compound & system & functional & remark & result \\
\hline
bcc tantalum metal & diffusion of tantalum-site aluminum via tantalum vacancies, path: the lowest for long-range travel & RPBE & - & migration barrier 0.80 eV \\
lone Co ad-atom directly on GaN(10-10), with no layer in between & - & transition-state theory on HSE06//r2SCAN+rVV10 with r2SCAN+rVV10's prefactor & the same calculation in r2SCAN+rVV10 missed its lab check on barriers; functionals disagree on its spin & rate constant k_hop(25 °C) per path, easiest direction 5.5 s⁻¹; rate constant k_hop(100 °C) per path, easiest direction 1300 s⁻¹; rate constant k_hop(250 °C) per path, easiest direction 640000 s⁻¹; rate constant k_hop(400 °C) per path, easiest direction 2e+07 s⁻¹ \\
perovskite SrTiO3 with 2 substitutional Na_Sr and 1 V_O in 4 formula units & lowest-energy config. found, stress = 0, SG Cm & r2SCAN+rVV10 & not checked against measurements & largest deviation of O from its ideal lattice site 0.75 Å \\
process NbFCl3(g) + e⁻ → NbCl3(g) + F⁺(g) + 2e⁻ & - & PBE0-D3(BJ)//ωB97X-D3(BJ) & not checked against measurements & thermodynamic energy threshold E_thr at 0 K 22.91 eV \\
a C dangling bond (backed by three Si) near the interface of SiO2 on the polar faces of 4H-SiC & 0.8 Å into the 4H-SiC from interface 2, the C face, (000-1), of 4H-SiC against SiO2, total charge 0, reaction: among the atoms of C• + HCl, a step that breaks Cl-H and forms Si-Cl and O-H & HSE06 + transition-state theory with a kT/h prefactor & one path at one site in one model; a more direct path may be much lower; not checked against measurements & log10 k_f (k_f in s⁻¹, ZPE-corrected) at 125 °C -6.7; log10 k_f (k_f in s⁻¹, ZPE-corrected) at 400 °C 1.5; log10 of the ZPE-corrected reverse rate constant in s⁻¹ at 125 °C 10.6; log10 of the ZPE-corrected reverse rate constant in s⁻¹ at 400 °C 11.8 \\
AlN(10-10) with 1 ML NH2 atop surface Al and 1 ML H atop surface N (one per site) & band of the N-H stretch of hydrogen-bonded NH bonded to Al and Hf (one mode per cell) at the reacting site after the step N-H* + HfCl4 → N-HfCl3* + HCl, 0.9 nm² surface cell & r2SCAN+rVV10 & noisy force constants; the product may have lower forms & Cartesian IFC between the bonded atoms in the bond direction 34.5 eV/Å² \\
C54 titanium disilicide & point defect N_i, in the lowest-lying minimum on its diffusion path & RPBE & a rival form or path lies close; not checked against measurements & P_min, lowest principal value of the elastic dipole tensor P_ij (P > 0 for expansion) 0.9 eV; median of the three elastic dipole tensor eigenvalues (positive when the crystal tends to expand) 7.4 eV; largest eigenvalue of the defect force-dipole tensor (positive when the defect expands the lattice) 17.3 eV \\
an isolated pair of neutral O and La atoms & lowest electronic state found, classical scattering by the repulsive part of the potential, by centre-of-mass energy & scalar-relativistic CCSD(T) & not checked against measurements; a point of its curve is missing & σ_MT(E = 1000 eV) 0.936 Å² \\